Calculated properties

Calculations on the (211) twin boundary in θ-CuAl₂ with Ni at the Al site (1.36 solute atoms per nm²) with LAK + Landauer transport (remark: the same calculation in r2SCAN missed its lab check on pure metals' clean boundaries; may include another fault beside the boundary; may not be converged) yield a solute-induced increase in specific grain boundary resistance of 0.044 fΩ m², an area-normalized resistance of 0.992 fΩ m², a mean electron reflection probability of 48.0 % and a Landauer conductance per unit cross-sectional area of 0.4845 ×10¹⁵ S/m². Calculations on Ta solute at the fcc Ir Σ3 (111)[1-10] STGB (coherent twin) (substituting for Ir, 1.3 solute atoms per nm²) with PBEsol + Landauer transport (remark: the same calculation in r2SCAN missed its lab check on pure metals' clean boundaries; may not be converged) yield a solute-induced increase in specific grain boundary resistance of 0.0818 fΩ m², an area-normalized resistance of 0.178 fΩ m², a mean electron reflection probability of 25.5 % and a Landauer conductance per unit cross-sectional area of 1.428 ×10¹⁵ S/m².